Simulation summary

With r²SCAN+SOC, we obtain for a neutral native strontium interstitial in SrLaGa2 (space group P-1) (32-atom supercell) a density of states within about 0.4 eV of the Fermi energy of 0.618 states/eV per atom.
With DFT-PBEsol, we obtain for a silicon atom occupying an aluminum lattice site in beta1-Cu3Al (space group Fm-3m) (1 of 8 replaced) a density of states within about 0.4 eV of the Fermi energy of 0.273 states/eV per atom.
Calculations on a cadmium atom occupying a silver lattice site (next to 2 Ag and 10 Au) in Au7Ag3 (space group C2/m) (16.7% Cd-doped) with DFT-HSE06 (remark: doubtful: the k-mesh, or the interpolation on it, may be too coarse) yield a density of states within about 0.4 eV of the Fermi energy of 0.218 states/eV per atom.
With DFT-r2SCAN, we obtain for Co substituting for Pt (site 1 of 3) in Zr3Pt4 (space group R-3) (1 in 16) a density of states within about 0.4 eV of the Fermi energy of 0.604 states/eV per atom.
With DFT-PBEsol, we obtain for a gallium atom occupying a nickel lattice site in Co2Pd3Ni (space group Cm) (1 of 6 replaced) a density of states within about 0.4 eV of the Fermi energy of 1.159 states/eV per atom, a spin polarisation near the Fermi level of -63.61 %, a total magnetic moment per cell of 30.07 μ_B and a largest local spin magnetic moment μ_spin of 1.946 μ_B.
Calculations on ordered In0.25Al0.75BAs2 (space group Cm) with r²SCAN+SOC yield a density of states within about 0.4 eV of the Fermi energy of 0.055 states/eV per atom.
Calculations on Ca4Ag2ZnGa (space group R-3m) with DFT-HSE06 yield a density of states within about 0.4 eV of the Fermi energy of 0.514 states/eV per atom.
With DFT-PBEsol, we obtain for Bi substituting for In in antiperovskite La3InO (space group Pm-3m) (1 in 8) (remark: doubtful) a density of states within about 0.4 eV of the Fermi energy of 0.762 states/eV per atom.
With r²SCAN+SOC, we obtain for a tungsten atom occupying a hafnium lattice site in Mg2HfIn (space group P4/mmm) (1 of 8 replaced) a density of states within about 0.4 eV of the Fermi energy of 0.396 states/eV per atom.
Calculations on a scandium atom occupying a zirconium lattice site (14-fold site) in Zr3GeN (space group Cmcm) (1 of 18 replaced) with AM05 yield a density of states within about 0.4 eV of the Fermi energy of 0.498 states/eV per atom.
Calculations on neutral hafnium on the niobium site (site 1 of 2) in HfNb2VN4 (space group P3m1) (32-atom supercell) with LAK yield a density of states within about 0.4 eV of the Fermi energy of 0.307 states/eV per atom.
Calculations on Ta (space group Im-3m) with DFT-r2SCAN yield a density of states within about 0.4 eV of the Fermi energy of 1.284 states/eV per atom, a modulus of rigidity (Hill average) of 63.34 GPa, a modulus of elasticity (Hill average) of 172.0 GPa, an elastic stiffness constant C11 of 268.5 GPa, an elastic stiffness constant C12 of 167.7 GPa and an elastic stiffness constant C44 of 73.78 GPa. Measurements on it find a shear modulus of 68.9 GPa (fiber), a Young's modulus of 186 GPa (body-centered cubic, 298 K), a C11 of 267 GPa (single crystal, 300 K), a C12 of 160 GPa (bcc, single crystal) and a C44 of 81.8 GPa (single crystal, 298 K, adiabatic).
Calculations on a silver atom occupying an iridium lattice site in Y2IrRh (space group Fm-3m) (1 of 8 replaced) with DFT-PBEsol yield a density of states within about 0.4 eV of the Fermi energy of 0.443 states/eV per atom.
Calculations on MoCu5 (space group P4/mmm) with SG4 (remark: doubtful) yield a density of states within about 0.4 eV of the Fermi energy of 0.476 states/eV per atom.
With r²SCAN+SOC, we obtain for neutral antimony on the zirconium site (17-fold site) in Zr5Sb3P (space group P63/mcm) (36-atom supercell) a density of states within about 0.4 eV of the Fermi energy of 0.526 states/eV per atom.
Calculations on Ag2Te2O7 (space group Imma) with TM yield a density of states within about 0.4 eV of the Fermi energy of 0.321 states/eV per atom.
With r²SCAN+SOC, we obtain for S substituting for B (site 2 of 2) in TaNb2AlB8 (space group P6/mmm) (1 in 32) a density of states within about 0.4 eV of the Fermi energy of 0.278 states/eV per atom.
Calculations on a neutral yttrium vacancy in Ca5Y3S8 (space group R-3m) (32-atom supercell) with TM yield a density of states within about 0.4 eV of the Fermi energy of 0.204 states/eV per atom.
With DFT-HSE06, we obtain for a cobalt atom occupying an iridium lattice site in MgNbIrNi (space group F-43m) (1 of 8 replaced) a density of states within about 0.4 eV of the Fermi energy of 0.633 states/eV per atom.
Calculations on RhPtGa4 (space group P4/mmm) with DFT-r2SCAN yield a density of states within about 0.4 eV of the Fermi energy of 0.425 states/eV per atom.
Calculations on TaNb3Mn2Ru6 (space group I4mm) with DFT-PBEsol yield a density of states within about 0.4 eV of the Fermi energy of 0.736 states/eV per atom, a spin polarisation near the Fermi level of 13.59 %, a largest local spin magnetic moment μ_spin of 3.529 μ_B and a Ta2MnRu3–Nb2MnRu3 mixing energy (P4/mmm endmembers as reference) of -0.101 meV per atom.
Calculations on a neutral interstitial hydrogen atom in Y3Al2 (space group P4/mbm) (30-atom supercell) with DFT-PBEsol yield a density of states within about 0.4 eV of the Fermi energy of 1.171 states/eV per atom.
Calculations on a neutral W-on-Nb antisite (site 1 of 2) in Nb3W4Mo (space group P4/mmm) (32-atom cell) with HSE03 yield a density of states within about 0.4 eV of the Fermi energy of 0.435 states/eV per atom.
Calculations on VW2CN2 (space group P-6m2) with AM05 yield a density of states within about 0.4 eV of the Fermi energy of 0.352 states/eV per atom.
With DFT-HSE06, we obtain for a chlorine atom occupying a selenium lattice site (site 2 of 2) in Y5SbSe4 (space group C2/m) (1 of 20 replaced) a density of states within about 0.4 eV of the Fermi energy of 0.428 states/eV per atom.
Calculations on a molybdenum atom occupying a zirconium lattice site (site 4 of 4) in ordered Zr0.5Ti0.5N (space group P4mm) (12.5% Mo-doped) with DFT-PBEsol yield a density of states within about 0.4 eV of the Fermi energy of 0.431 states/eV per atom.
Calculations on a neutral gallium vacancy (8-fold site) in Mg4LaGa3 (space group P4/mmm) (32-atom supercell) with DFT-PBEsol yield a density of states within about 0.4 eV of the Fermi energy of 0.383 states/eV per atom.
With WC, we obtain for NbB3 (space group C2/c) a density of states within about 0.4 eV of the Fermi energy of 0.248 states/eV per atom.
With DFT-PBEsol, we obtain for Mg7In2 (space group P-31m) a density of states within about 0.4 eV of the Fermi energy of 0.400 states/eV per atom.
With DFT-r2SCAN, we obtain for a neutral Ca vacancy in Ca3TlN (space group Pm-3m) (40-atom cell) a density of states within about 0.4 eV of the Fermi energy of 0.627 states/eV per atom.
Calculations on ZrTi7N8 (space group Cmmm) with DFT-HSE06 yield a density of states within about 0.4 eV of the Fermi energy of 0.333 states/eV per atom.
With r²SCAN+SOC, we obtain for a ruthenium atom occupying a zirconium lattice site (8-fold site) in Mn5Si3-type Zr5Si3 (5% Ru-doped) a density of states within about 0.4 eV of the Fermi energy of 0.549 states/eV per atom.